- Si3N4 on the polar faces of GaN, N vacancy (charge +1; 5.3 Å into the amorphous Si3N4 from the interface at the N face (000-1) of GaN; nearest its centre are Si at 1.4 Å, Si at 2.0 Å and N at 2.3 Å) in a stack: PBEsol on HSE06 geometries (remark: atoms' shifts narrowly missed their lab check; one small model of the interface; includes a wider rearrangement of the stack; atoms move off their sites; a bond of the stack has broken) initial-state N 1s core-level shift (CLS) in binding energy due to the defect for a single atom at 3.1 Å from its centre (higher in value of 2 inequivalent sites there) 0.25 eV, initial-state Si 2p BE with the defect minus that without it, for one atom 3.1 Å from the defect center -0.17 eV, initial-state N 1s BE with the defect minus that without it, for one atom 3.2 Å from the defect center 1.83 eV, initial-state N 1s BE with the defect minus that without it, for one atom 3.3 Å from the defect center -1.84 eV